r²SCAN+rVV10 gives a neutral Ga vacancy (4-fold site) in inverse spinel MgGa2O4 (space group Imma) (28-atom cell) a total spin magnetic moment of the cell of 3 μB and a largest local magnetic moment (spin contribution) of 0.596 μB.
DFT (LDA) gives substitutional Cr on the Mn site (CrMn) in cubic perovskite rubidium manganese fluoride (space group Pm-3m, cubic) (site fraction 1/8) a total spin magnetic moment of the cell of 1 μB and a largest local magnetic moment (spin contribution) of 4.309 μB.
DFT-r2SCAN gives a neutral Li vacancy (site 2 of 2) in Li3CrO4 (space group Pmn21) (32-atom cell) a total spin magnetic moment of the cell of 3 μB and a largest local magnetic moment (spin contribution) of 0.794 μB.
DFT-PBEsol gives substitutional Mn on the Cu site (MnCu) in Cs2Cu2TiSe4 (space group P42/mcm, tetragonal) (site fraction 1/8) a total spin magnetic moment of the cell of 4 μB and a largest local magnetic moment (spin contribution) of 3.565 μB.
DFT-PBE predicts that Sn substituting for Fe in rhombohedral BiFeO3 (space group R3c) (1 in 6) (remark: doubtful: the moment doesn't fit the electron count, so bands are partly filled on this k-mesh) has a total spin magnetic moment of the cell of 4.422 μB and a largest local magnetic moment (spin contribution) of 3.708 μB.
DFT-r2SCAN predicts that a neutral Ga vacancy (VGa) in AlGa3AsP3 (space group R3m, rhombohedral) (supercell size: 32 atoms) (remark: doubtful: the moment doesn't fit the electron count, so bands are partly filled on this k-mesh) has a total spin magnetic moment of the cell of 1.889 μB and a largest local magnetic moment (spin contribution) of 0.161 μB.
DFT-PBEsol predicts that substitutional Bi on the Te site (BiTe) in ordered HgS0.8Te0.2 (space group I-4m2, tetragonal) (site fraction 1/5) (remark: doubtful: the moment doesn't fit the electron count, so bands are partly filled on this k-mesh) has a total spin magnetic moment of the cell of 0.751 μB and a largest local magnetic moment (spin contribution) of 0.123 μB.
rev-vdW-DF2 predicts that substitutional Mg on the Sn site (MgSn) (site 5 of 5) in Si6GeSn5 (space group P3m1, trigonal) (site fraction 1/15) (remark: doubtful) has a total spin magnetic moment of the cell of 0.446 μB and a largest local magnetic moment (spin contribution) of 0.031 μB.
SCAN gives As substituting for S in wurtzite MgS (space group P63mc) (2.78% As) a total spin magnetic moment of the cell of 1 μB and a largest local magnetic moment (spin contribution) of 0.325 μB.
DFT (LDA) gives Zn substituting for Ag (site 2 of 3) in NaAgCl2 (space group P3m1) (1 in 9) (remark: doubtful: the moment doesn't fit the electron count, so bands are partly filled on this k-mesh) a total spin magnetic moment of the cell of 0.778 μB and a largest local magnetic moment (spin contribution) of 0.330 μB.
LDA+U gives a neutral F interstitial in rutile NiF2 (space group P42/mnm) (24-atom cell) a total spin magnetic moment of the cell of 1 μB and a largest local magnetic moment (spin contribution) of 1.965 μB.
DFT-PBEsol predicts that Sn substituting for Nb (site 2 of 2) in LaYNb2O8 (space group C2) (1 in 4) has a total spin magnetic moment of the cell of 1 μB and a largest local magnetic moment (spin contribution) of 0.185 μB.
DFT-r2SCAN gives a neutral B vacancy (VB) (next to 6 B) in rhombohedral boron carbide (supercell size: 60 atoms) a total spin magnetic moment of the cell of 1 μB and a largest local magnetic moment (spin contribution) of 0.080 μB.
LAK predicts that a neutral B interstitial (B(i)) in boron nitride (space group P-6m2, hexagonal) (supercell size: 36 atoms) has a total spin magnetic moment of the cell of 1 μB and a largest local magnetic moment (spin contribution) of 0.281 μB.
PBE+D3(BJ) gives a neutral Mg vacancy (VMg) in ordered Mg0.5Zn0.5O (space group R3m, rhombohedral) (supercell size: 28 atoms) a total spin magnetic moment of the cell of 2 μB and a largest local magnetic moment (spin contribution) of 0.220 μB.
DFT-r2SCAN gives a neutral Ba vacancy (VBa) in BaSrTiO4 (space group I4mm, tetragonal) (supercell size: 35 atoms) a total spin magnetic moment of the cell of 2 μB and a largest local magnetic moment (spin contribution) of 0.160 μB.
DFT-PBE gives a neutral Al vacancy (VAl) (site 3 of 4) in Al4N3P (space group Pm, monoclinic) (biaxial ε∥ = +1.5%, (001) plane in the ordered lattice's basis, cell size 32 atoms) (remark: doubtful: the moment doesn't fit the electron count, so bands are partly filled on this k-mesh) a total spin magnetic moment of the cell of 0.838 μB and a largest local magnetic moment (spin contribution) of 0.172 μB.
DFT-r2SCAN gives substitutional vanadium on the W site (site 1 of 2) in SnWO5 (space group Pm, monoclinic) (site fraction 1/4) a total spin magnetic moment of the cell of 0.999 μB and a largest local magnetic moment (spin contribution) of 0.144 μB.
optB88-vdW gives substitutional Zn on the In site (ZnIn) (site 4 of 4) in ordered InSe0.75S0.25 (space group P3m1, trigonal) (site fraction 1/16) (remark: doubtful) a total spin magnetic moment of the cell of 0.000 μB and a largest local magnetic moment (spin contribution) of 0.000 μB.
DFT-PBEsol predicts that a neutral H vacancy (VH) in rubidium magnesium hydride (space group Pm-3m, cubic) (supercell size: 40 atoms) has a total spin magnetic moment of the cell of 0.999 μB and a largest local magnetic moment (spin contribution) of 0.034 μB.
DFT (LDA) gives C substituting for N in wurtzite AlN (space group P63mc) (6.25% C) a total spin magnetic moment of the cell of 1 μB and a largest local magnetic moment (spin contribution) of 0.329 μB.
DFT-PBE predicts that substitutional Ga on the Si site (GaSi) in zinc silicate phase II (site fraction 1/4) has a total spin magnetic moment of the cell of 0.999 μB and a largest local magnetic moment (spin contribution) of 0.116 μB.
DFT (LDA) predicts that a neutral Nb-on-Li antisite (site 2 of 2) in Li2TaNbS6 (space group R3) (30-atom cell) (remark: doubtful) has a total spin magnetic moment of the cell of 0.494 μB and a largest local magnetic moment (spin contribution) of 0.193 μB.
DFT-r2SCAN gives a neutral K vacancy (VK) (7-fold site) in potassium monofluorophosphate (space group Pnma, orthorhombic) (supercell size: 28 atoms) (remark: doubtful) a total spin magnetic moment of the cell of 0.999 μB.
DFT-PBEsol predicts that substitutional Fe on the Co site (FeCo) in Li2CoCl4 (space group Cmmm, orthorhombic) (site fraction 1/4) (remark: doubtful) has a total spin magnetic moment of the cell of 13 μB and a largest local magnetic moment (spin contribution) of 3.635 μB.
DFT-PBEsol predicts that a neutral In vacancy in In2Al3As5 (space group Cm) (30-atom cell) (remark: doubtful) has a total spin magnetic moment of the cell of 0.435 μB and a largest local magnetic moment (spin contribution) of 0.058 μB.
DFT-PBEsol gives substitutional Ba on the Rb site (BaRb) in rubidium chloride (space group Cmmm, orthorhombic) (biaxial ε∥ = -1.2% on (110), 12.5% Ba) (remark: doubtful: the moment doesn't fit the electron count, so bands are partly filled on this k-mesh) a total spin magnetic moment of the cell of 0.682 μB and a largest local magnetic moment (spin contribution) of 0.070 μB.
DFT-PBE gives a neutral O vacancy (5-fold site) in LiCo2O4 (space group P2/m) (28-atom cell) a total spin magnetic moment of the cell of 3.996 μB and a largest local magnetic moment (spin contribution) of 0.436 μB.
mBJ predicts that a neutral Sb vacancy (VSb) (next to 1 Al and 3 In) in ordered In0.5Al0.5Sb (space group R3m, rhombohedral) (supercell size: 28 atoms) (remark: doubtful) has a total spin magnetic moment of the cell of 0.226 μB and a largest local magnetic moment (spin contribution) of 0.021 μB.
DFT-PBEsol gives substitutional Lu on the Zr site (LuZr) (8-fold site) in HfZr2TiO8 (space group I-4, tetragonal) (25% Lu-doped) (remark: doubtful: the moment doesn't fit the electron count, so bands are partly filled on this k-mesh) a total spin magnetic moment of the cell of 0.778 μB and a largest local magnetic moment (spin contribution) of 0.073 μB.
PBE+U gives a neutral Ca interstitial (Ca(i)) in calcium metavanadate (space group C2/m, monoclinic) (supercell size: 27 atoms) a total spin magnetic moment of the cell of 2 μB and a largest local magnetic moment (spin contribution) of 0.902 μB.
PBE+U predicts that substitutional In on the Ti site (InTi) in cubic STO (25% In-doped) (remark: doubtful) has a total spin magnetic moment of the cell of 0.235 μB and a largest local magnetic moment (spin contribution) of 0.024 μB.